Simulation summary

Within SCAN+rVV10, Zn at the In position (12-fold site) in YAgIn5 in P4/mmm (1-in-20 replacement) is found to have a DOS within ~0.4 eV of E_F of 0.377 states/eV per atom.
S at the Te position in Pt2AuTe3 in P-3m1 (1-in-18 replacement) was studied in PET-OMat-S (machine-learned potential), where its substitution energy E_sub equals 0.1 eV.